{"compound": "In5N4", "space_group": "R-3m", "method": "vdW-DF3-opt1", "N(E) within ~0.2 eV of EF [states/eV per atom]": 0.084}